Calculated properties

MgAlH5 [P21/c]
functional: r2SCANh
calculated least direct gap: 4.07 eV
density: 1.45 g/cm³
energy above competing phases: 19 meV/atom

Bi$_2$B$_6$O$_9$ [C2]
functional: HSE06
calculated least direct gap: 1.08 eV

Ca2RuO3(OH)3 [R3]
functional: HSE06
calculated least direct gap: 3.07 eV

CaCl$_2$F$_{12}$ [P-3]
functional: HSE06
calculated least direct gap: 5.00 eV

CaBe$_4$CN$_2$ [P-3m1]
functional: HSE06
calculated least direct gap: 1.62 eV

Fr$_2$KSb [Pmn2$_1$]
functional: r2SCAN+rVV10
calculated least direct gap: 0.89 eV

Mg$_5$Cd$_2$Fe$_2$S$_{10}$ [P-3m1]
functional: HSE06
calculated least direct gap: 1.33 eV

Ag$_2$ZnI$_4$ (silver zinc iodide) [I-4]
functional: r2SCAN
calculated least direct gap: 2.53 eV